crystal	space group	system	theory	result
kyanite (Al$_{2}$SiO$_{5}$)	-	temperature: 600	DFT-HSE06	lattice part of the thermal conductivity parallel to c at 600 K (Boltzmann transport theory, HSE06 hybrid DFT) 10.61 W/m·K
(010)-oriented Zr$_{6}$ON$_{2}$ surface	Pnnm, No. 58	-	DFT-r2SCAN	specific surface energy 2.37 J/m2
Sc$_{7}$As$_{5}$Te$_{2}$	R$\bar{3}$m, No. 166	spin-orbit: if heavy	the bands' velocities (r2SCAN, with PBEsol's spin-orbit correction)	plasma frequency ω$_{p}$ (r²SCAN, with any spin-orbit correction) 2.71 eV
Fe$_{3}$InO$_{6}$	Ia$\bar{3}$, No. 206	-	r2SCAN+U	magnetic moment per atom 0.00 μB per atom
orthorhombic CaVO3	Pnma	-	DFT-r2SCAN	magnetic moment per atom 0.20 μB per atom
Fe$_{7}$Co	Im$\bar{3}$m, No. 229	-	r2SCAN, from the optical spectrum	plasma frequency ω$_{p}$ of the free electrons 6.21 eV
ScCuAl$_{4}$	I4/mmm, No. 139	-	DFT-r2SCAN	room-temperature resistivity 11.0 μΩ cm
AgAuZn$_{2}$	P2$_{1}$, No. 4	-	DFT-r2SCAN	magnetic moment per atom 0.00 μB per atom